Simulation summary

Si(111) covered by 1 ML H (one per top Si atom), etch step (*Si)2SiF2 + HF(g) + NH3(g) → (*Si)SiF3 + *SiH + NH3(g) (HF breaking the Si-Si back bond, with NH3 as the proton's relay; once the site has reacted with 1 HF), 1.15 nm² surface cell by ωB97M-V//r2SCAN+rVV10 (remark: r2SCAN+rVV10 missed its lab check on barriers) → E_TS − E_intermediate 0.76 eV, transition-state energy relative to the separated reactants -0.15 eV, reverse barrier from the adsorbed products 1.40 eV, largest cumulative energy rise from any state to a later one on the reaction and desorption pathway 0.76 eV